Calculated properties

lanthanum monoselenide (100)/tungsten diboride (10-12) interface; r2SCAN+rVV10; ideal work of separation (W_sep) 2.17 J/m^2; shortest interfacial contact distance 2.64 angstrom; work function of LaSe minus that of WB2 -2.47 eV
lanthanum copper oxysulfide (101)/lanthanum copper oxyselenide (101) interface, coincidence cell 3; r2SCAN+rVV10; ideal work of separation (W_sep) 2.02 J/m^2; shortest interfacial contact distance 2.34 angstrom; interface dipole Δ -0.236 eV